At the r2SCAN meta-GGA level, neutral Sc_Se (site 2 of 3) in Sc6Se5S (space group C2/m) (36-atom cell) shows a near-Fermi-level density of states (DOS, window half-width ≈ 0.4 eV) of 0.528 states/eV per atom.
According to HSE06 hybrid DFT, Pb_Si in Ru2La2GeSi (space group P4mm) (1 in 4) has a near-Fermi-level density of states (DOS, window half-width ≈ 0.4 eV) of 0.573 states/eV per atom.
At the GGA-PBEsol level, neutral Ga_i in GaB4P5 (space group R3m) (40-atom cell) (remark: doubtful: the average over energy may be far from the value at the Fermi level itself, and can even change the other way) shows a near-Fermi-level density of states (DOS, window half-width ≈ 0.4 eV) of 0.090 states/eV per atom.
According to r2SCAN meta-GGA, W substituting for Nb (site 2 of 2) in Ti5Nb3CN7 (space group Cm) (1 in 6) has a near-Fermi-level density of states (DOS, window half-width ≈ 0.4 eV) of 0.389 states/eV per atom.
According to HSE06 hybrid DFT, YIn3 (space group C2/m) has a near-Fermi-level density of states (DOS, window half-width ≈ 0.4 eV) of 0.358 states/eV per atom.
According to r2SCAN meta-GGA, S_Sb (next to 2 B) in In2BSb3 (space group I-4m2) (1 in 15) (remark: doubtful: a missing or small moment may come from starting with too little spin, or none) has a near-Fermi-level density of states (DOS, window half-width ≈ 0.4 eV) of 0.145 states/eV per atom.
According to HSE06 hybrid DFT, neutral Pd_Zr (5-fold site) in Pd4Zr2HfAs4 (space group P1) (33-atom cell) has a near-Fermi-level density of states (DOS, window half-width ≈ 0.4 eV) of 0.250 states/eV per atom.
According to HSE06 hybrid DFT, Cr_Cu in Cu3Pt (space group Pm-3m) (1 in 24) has a near-Fermi-level density of states (DOS, window half-width ≈ 0.4 eV) of 0.248 states/eV per atom, a DOS spin polarization near EF of 8.03 %, a net spin magnetic moment per cell of 3.748 μ_B and a maximum atom-resolved spin moment of 3.570 μ_B.
At the r2SCAN+rVV10 level, Cr_Mo in MoW6Ta (space group Cmmm) (1 in 4) shows a near-Fermi-level density of states (DOS, window half-width ≈ 0.4 eV) of 0.385 states/eV per atom.
According to r2SCAN+D3(BJ), ordered Hf0.375Ti0.625N (space group R-3m) has a near-Fermi-level density of states (DOS, window half-width ≈ 0.4 eV) of 0.371 states/eV per atom.
At the mTASK level, selenium (space group Pm-3m) shows a near-Fermi-level density of states (DOS, window half-width ≈ 0.4 eV) of 0.451 states/eV per atom.
At the HSE03 level, a neutral C interstitial in Au9Ag2Sn (space group P4/mmm) (24-atom cell) shows a near-Fermi-level density of states (DOS, window half-width ≈ 0.4 eV) of 0.270 states/eV per atom.